Calculated properties

| compound | system | method | remark | C site-projected magnetic moment inside the PAW augmentation sphere, defect charge +5 [μB] |
|---|---|---|---|---|
| corundum (Al2O3) | C_{O} | r²SCAN | the spin is unsure | 0.37 |